Q: What does WC give for the (100) surface plane of CoFe (space group Cmmm) (5.6 Å thick)?
A: The magnetic moment is 2.27 Bohr magnetons per atom.

Q: What does WC give for the (010) surface plane of Fe3Co (space group Cmmm) (8.1 Å thick)?
A: The magnetic moment is 2.41 Bohr magnetons per atom.

Q: What does DFT-PBEsol give for MnIr3Si4 (space group R3)?
A: The magnetic moment is 0.24 Bohr magnetons per atom.

Q: What does rev-vdW-DF2 give for a sheet of CdI2-type FeBr2 (space group P-3m1) (3 layers)?
A: The magnetic moment is 1.33 Bohr magnetons per atom.